Simulation summary

Task: estimate the r²SCAN result for Cr3Si on Si(111), with segregated Mg.
Answer: interfacial energy per unit area (γ_int) 1.38 J m-2

Q: What does r²SCAN give for α-FeSi2/Si (001), with segregated B?
A: The interfacial energy per unit area (γ_int) is 1.35 J m-2.

Q: What does r²SCAN give for YH2 on 3C-SiC(110)?
A: The interfacial energy per unit area (γ_int) is 1.91 J m-2.

Q: What does r²SCAN give for Ni2Si/BeTe (110)?
A: The interfacial energy per unit area (γ_int) is 1.71 J m-2.